Simulation summary

[DFT (r2SCAN)] V8C2N (C2/m): 3d orbital population per V atom (occupied states) = 3.8, V 3d-band center vs. EF (occupied states) = -2.08 eV, 2p orbital population per C atom (occupied states) = 3.4, C 2p-band center vs. EF (occupied states) = -4.45 eV, 2p orbital population per N atom (occupied states) = 4.1, N 2p-band center vs. EF (occupied states) = -6.34 eV